DFT results

According to r2SCAN+rVV10, a surface N atom (bonded to 3 Ga, and to Al of the adsorbate; 0.1 Å above the adsorbate-free surface's top heavy atom) beside intact adsorbed AlMe3 on clean (10-10)-oriented GaN surface (adsorbate coverage of 1.01 per nm²) (remark: partly dissociated, with a bond stretched by over 18%; at best metastable, as a reacted form is lower) has a min. N-Ga bond distance of 1.88 Å, a maximum N–Ga bond length of 1.99 Å and a N(surface)-Al(adsorbate) bond distance of 1.89 Å.